crystal & symmetry & case & functional & remark & anisotropic component (A∥ − A_iso)/2 of the ⁹¹Zr hyperfine tensor [MHz] \\
\hline
monoclinic ZrO2 & P21/c & carbon substitutional on oxygen neighboring a chlorine substitutional on oxygen (C_O–Cl_O), charge 0, spin 1/2, on the O site with 4 Zr at a mean 2.21 Å and the O site with 3 Zr at a mean 2.09 Å, about C1 symmetry, nucleus: Zr with 5 O at 2.06 to 2.26 Å, 1 C at 2.31 Å and 1 Cl at 2.43 Å, 2.31 Å from the atom with the most spin & DFT-HSE06 & this charge is never the stable one; the isotropic part lacks core polarization & -4.37 \\